First-principles data

DFT-LDA gives Pt2TlZn (P4/mmm) a N(E) within ~0.2 eV of E$_{F}$ of 0.452 states/eV per atom and a mean carrier speed at the Fermi energy of 5.288 10⁵ m/s.

PBEsol+D3(BJ) gives w-BN (P63mc) a computed band gap of 4.93 eV. Experiment gives BN (phase not stated) a band gap of 6.4 eV (300 K, indirect).

PBE+D3(BJ) predicts that W$_{3}$MoS$_{2}$Se$_{6}$ (P3m1) (+1.6% equibiaxial strain in (0001)) has a computed band gap of 0.24 eV.

rev-vdW-DF2 gives GaAlB$_{2}$N$_{4}$ (P3m1) a unit cell dimension a of 2.828 Å, a lattice constant c of 9.709 Å, a calculated density of 4.307 g/cm^3 and a mean NN distance of 1.700 Å.